Simulation summary

When Cl substituting for S (3-fold site) in V3Ag2SbS6 in P31m (1 in 18) is calculated with r2SCAN-L (remark: doubtful: it includes the strain energy of another functional's geometry), the substitution energy is -0.10 eV.

We ran DFT-HSE06 on a sheet of InSiTe3 and found that its calculated widest gap near the Fermi level is 1.522 eV and its calculated gap between filled and empty levels is 1.522 eV.

We ran DFT-HSE06 on LiAgCl2 in I-42d and found that its calculated widest gap near the Fermi level is 4.114 eV and its calculated gap between filled and empty levels is 4.114 eV.

We ran r2SCAN+rVV10 on vanadium at the Cu position in chalcopyrite CuAlS2 (1-in-10 replacement) and found that its substitution energy is 0.98 eV.

When the (100) surface of Rb2PBr5 in I4mm (19.3 Å film) is calculated with DFT-r2SCAN, the ionization energy is 5.94 eV.

We ran DFT-r2SCAN on the (010) surface of Cs2Li3Br5 in C2/m (4.3 Å film) and found that its electron affinity is 1.42 eV.

When the (010) facet of Y2PdGe in Amm2 (3.9 Å thick film) is calculated with DFT-HSE06, the ionization energy is 2.13 eV.

When CSn2Pb in Pmn21 is calculated with PET-OMat-S (machine-learned potential), the highest zone-centre vibration of the computed cell is 504.3 cm⁻¹.